Simulation summary

AlBrCl adsorbed on Al/Sc-terminated Al3Sc(111) was studied in rev-vdW-DF2, where its net Bader charge of the adsorbate equals -0.58 e, its work function shift on adsorption at 1 adsorbate per 1.16 nm² equals 0.48 eV and its highest harmonic vibrational frequency of the adsorbate equals 511 cm⁻¹.